Computed values

compound, system, functional, remark, log10 of the forward rate constant in s⁻¹ (200 °C), log10 of the forward rate constant in s⁻¹ (300 °C), log10 of the forward rate constant in s⁻¹ (400 °C)
reaction Rh(MeCp)(chd)* → Rh(MeCp)* + chd* on Rh(111) precovered with 7.6 CO per nm², "1.57 nm² cell, chd: 1,3-cyclohexadiene", harmonic transition-state theory on optB88-vdW//rev-vdW-DF2, "the same calculation in rev-vdW-DF2 missed its lab check on clean surfaces' barriers; the barrier may be too high, as the path starts above the reactants' lowest state; may be too fast, as any rise to the separated fragments isn't counted", 0.5, 2.5, 4.0